DFT results

Cu$_{4}$SnSiS$_{6}$ (space group Cm, #8); r2SCAN+SOC; heat of formation -0.49 eV per atom
Ca$_{2}$SiF$_{8}$ (space group C2/m, #12); r2SCAN; density 3.207 g/cm³; mean nearest-neighbour distance 1.885 Å; unit-cell edge length a 9.184 Å; cell parameter along the b axis 7.019 Å; cell length c 4.434 Å; angle between the a and c axes of the conventional cell 109.4 degrees
Cd$_{4}$SSe$_{2}$Te (space group P$\bar{4}$m2, #115); PET-OMat-S (machine-learned potential); cell volume per atom 30.4 Å³ per atom
MgLaAg2Ga2 (space group P-3m1); PBEsol; cell volume per atom 20.5 Å³ per atom
Hf$_{2}$PtS$_{4}$Se$_{2}$ (space group P3m1, #156); rVV10; orientationally averaged effective hole mass (harmonic average) 1.491 m_0
Ba$_{2}$Ni$_{3}$ (space group P$\bar{3}$m1, #164); MS2; calculated band gap 0.00 eV
In$_{4}$NAs$_{2}$P (space group P3m1, #156); r2SCAN (remark: without LO-TO splitting); highest Γ-point phonon frequency 507 cm⁻¹
VMo (space group Pm$\bar{3}$m, #221); LDA; heat of formation -0.14 eV per atom